formula  case  functional  remark  result
the aqueous cleavage of the Si-N bond of Si(NH2)3-NH2 (a cluster model of silicon nitride) by H3PO4  1 further explicit water, etchant at 1 mol/L, associative path  B3LYP-D4/C-PCM  this method missed its lab check; ωB97M-V's Si-N barriers are far below those from measured etch rates  Gibbs energy change at 25 °C on going from the structure at the foot of the ωB97M-V barrier to the one at its top 34.6 kJ/mol
Fe on Si's site near the interface of pseudomorphic Si0.75Ge0.25 on Si(001)  2.1 Å into the Si0.75Ge0.25 from interface 1, at a site bonded to 4 Si  TASK  one site in one model; shallow levels aren't counted  most stable defect charge state with the Fermi energy at the valence-band maximum of Si0.75Ge0.25 0.00 e; q(EF = E_CBM), Si0.75Ge0.25 -1 e